Simulation summary

AM05 gives fluorite-type CoSi2 a density of states within about 0.2 eV of the Fermi level of 0.336 states/eV per atom and a mean Fermi velocity of 7.597 10⁵ m/s.